DFT results

formula & case & method & remark & result \\
\hline
a-HfO2 with a surface OH coverage of 6.7 per nm² & (cyclopentadienyl)tris(dimethylamido)hafnium adsorbed on a full inhibitor layer of trichloro(propyl)silane (bound by Si(nPr)Cl3 + H* → SiC3H7Cl2* + HCl; 2.5 per nm²), 1.19 nm² surface unit cell, gas-phase pressure of 10 Pa & transition-state theory on rev-vdW-DF2//r2SCAN+rVV10 & not checked against measurements; one patch of a glass that a learned potential made; with estimated vibrations & log10 of the equilibrium fractional coverage by the intact molecule, ignoring reactions (250 °C) -9.1 \\
a-TiO2 with a surface OH coverage of 4.1 per nm² & tricarbonyl(trimethylenemethane)ruthenium adsorbed on a full inhibitor layer of aniline (bound by aniline + OH* → C6H6N* + H2O; 2.7 per nm²), less one molecule per cell,, 1.46 nm² surface unit cell, gas-phase pressure of 10 Pa & transition-state theory on optB88-vdW//r2SCAN+rVV10 & not checked against measurements; one patch of a glass that a learned potential made; with estimated vibrations & log10 of the equilibrium fractional coverage by the intact molecule, ignoring reactions (250 °C) -5.7 \\
a-SiO2 with a surface OH coverage of 4.1 per nm² & MoCl5 adsorbed on a full inhibitor layer of trimethoxy(propyl)silane (bound by Si(nPr)(OMe)3 + H* → SiC5H13O2* + CH4O; 2.8 per nm²), 1.45 nm² surface unit cell, gas-phase pressure of 10 Pa & transition-state theory on r2SCAN+rVV10 & not checked against measurements; one patch of a glass that a learned potential made; the slab has a lower form; with estimated vibrations & log10 of the equilibrium fractional coverage by the intact molecule, ignoring reactions (400 °C) -9.5 \\
a-Al2O3 with a surface OH coverage of 7.2 per nm² & (tert-butyl)(dimethylamino)dimethylsilane adsorbed, 1.11 nm² surface unit cell, gas-phase pressure of 10 Pa & transition-state theory on r2SCAN+rVV10 & not checked against measurements; one patch of a glass that a learned potential made; the slab has a lower form & log10 of the equilibrium fractional coverage by the intact molecule, ignoring reactions (250 °C) -5.3 \\
Si(100)-(2×1), with one H on each dimer atom, carrying the product of MoO2Br2 → MoOBr2(H)* + O* (with what it took from the surface in brackets) & H2 adsorbed, 1.18 nm² surface unit cell, gas-phase pressure of 10 Pa & transition-state theory on rev-vdW-DF2//r2SCAN+rVV10 & not checked against measurements & log10 of the equilibrium fractional coverage by the intact molecule, ignoring reactions (250 °C) -7.2 \\
clean Cu(111) & bis(cyclopentadienyl)cobalt adsorbed, 0.88 nm² surface unit cell, gas-phase pressure of 10 Pa & transition-state theory on optB88-vdW//r2SCAN+rVV10 & not checked against measurements & log10 of the equilibrium fractional coverage by the intact molecule, ignoring reactions (250 °C) -3.0 \\
bare Ru(0001) & AlCl3 adsorbed on a full inhibitor layer of aniline (bound by aniline → C6H6N* + ½ H2; 1.9 per nm²), less one molecule per cell,, 1.57 nm² cell, gas at 10 Pa & transition-state theory on r2SCAN+rVV10 & not checked against measurements; with estimated vibrations & log10 of the equilibrium fractional coverage by the intact molecule, ignoring reactions (250 °C) 0.0 \\
clean W(110) & bis(diethylamino)silane adsorbed on a full inhibitor layer of butanethiol (bound by BuSH → C4H9* + S* + ½ H2; 2.7 per nm²), less one molecule per cell,, 1.48 nm² surface unit cell, gas-phase pressure of 10 Pa & transition-state theory on rev-vdW-DF2//r2SCAN+rVV10 & not checked against measurements; with estimated vibrations & log10 of the equilibrium fractional coverage by the intact molecule, ignoring reactions (250 °C) 0.0 \\